## a-InGaZnO4 (low density, 5.24 g/cc), In atom (bonded to 5 O at 2.03 to 2.42 Å), pristine structure from quench run 2
HSE06 on r²SCAN geometries results
remark: such values missed their lab check, which had only other elements; a learned potential made the glass
nuclear quadrupole interaction constant C_Q(¹¹⁵In): -342 MHz

## non-crystalline In–Ga–Zn oxide with [In]:[Ga]:[Zn] = 3:1:2, In atom (bonded to 5 O at 2.07 to 2.23 Å) (the lower in coupling of 2 such), pristine structure from quench run 2
r²SCAN with semicore states results
remark: such values missed their lab check, which had only other elements; a learned potential made the glass
nuclear quadrupole interaction constant C_Q(¹¹⁵In): -266 MHz

## amorphous In-Ga-Zn oxide (In:Ga:Zn = 1:3:6), In atom (bonded to 5 O; 3.12 Å from the defect) at an O vacancy holding two H (charge 0; as two H on metals; the missing O was bonded to 1 In, 1 Ga and 1 Zn; nearest metals Ga at 2.2 Å, Zn at 2.2 Å, In at 2.3 Å, Zn at 3.3 Å and Zn at 3.5 Å)
r2SCAN results
remark: such values missed their lab check, which had only other elements; a learned potential made the glass
nuclear quadrupole interaction constant C_Q(¹¹⁵In): 274 MHz
quadrupolar asymmetry: 0.33

## amorphous indium gallium oxide with an atomic In:Ga ratio of 3:1, In atom (bonded to 5 O; to 6 O without the defect; 2.68 Å from the defect) at an O vacancy holding one H (charge +1; as H on metal; the missing O was bonded to 2 In and 2 Ga; nearest metals Ga at 2.0 Å, In at 2.1 Å, Ga at 2.3 Å, In at 2.7 Å and Ga at 3.3 Å)
r2SCAN results
remark: such values missed their lab check, which had only other elements; a learned potential made the glass
nuclear quadrupole interaction constant C_Q(¹¹⁵In): 264 MHz
quadrupolar asymmetry: 0.85